Q: What does r2SCAN+rVV10 give for Ba2Pd in P63mc?
A: The mean Bader basin volume (Ba) is 45.9 Å³ and the mean Bader basin volume (Pd) is 42.9 Å³.

Q: What does r²SCAN give for K3AuGe4 in Pmmn?
A: The mean Bader basin volume (K) is 24.2 Å³, the mean Bader basin volume (Au) is 31.5 Å³ and the mean Bader basin volume (Ge) is 34.8 Å³.

Q: What does r2SCAN+rVV10 give for orthorhombic Ba2InLuSe5 in Cmc2_1?
A: The mean Bader basin volume (Ba) is 26.8 Å³, the mean Bader basin volume (Lu) is 15.0 Å³, the mean Bader basin volume (In) is 19.9 Å³ and the mean Bader basin volume (Se) is 35.0 Å³.

Task: estimate the r2SCAN+rVV10 result for monoclinic Ac2Rb3S6Y in C2/m.
Answer: mean Bader basin volume (Rb) 28.6 Å³, mean Bader basin volume (Y) 15.1 Å³, mean Bader basin volume (Ac) 25.1 Å³ and mean Bader basin volume (S) 36.1 Å³

Task: estimate the r²SCAN result for monoclinic Bi3CaO13P3 in P2_1/m.
Answer: mean Bader basin volume (Ca) 13.1 Å³, mean Bader basin volume (Bi) 19.1 Å³, mean Bader basin volume (P) 2.9 Å³ and mean Bader basin volume (O) 16.3 Å³

Q: What does r²SCAN give for tetragonal Hf4In5Sc in P4/mmm?
A: The mean Bader basin volume (Sc) is 13.8 Å³, the mean Bader basin volume (Hf) is 18.6 Å³ and the mean Bader basin volume (In) is 25.3 Å³.

Q: What does r²SCAN give for orthorhombic CNiTa3 in Cmcm?
A: The mean Bader basin volume (Ta) is 14.2 Å³, the mean Bader basin volume (Ni) is 16.0 Å³ and the mean Bader basin volume (C) is 11.2 Å³.

Task: estimate the r²SCAN result for hexagonal ordered LiTa0.5Nb0.5Se2 in P-6m2.
Answer: mean Bader basin volume (Li) 3.6 Å³, mean Bader basin volume (Ta) 15.0 Å³, mean Bader basin volume (Nb) 14.8 Å³ and mean Bader basin volume (Se) 27.0 Å³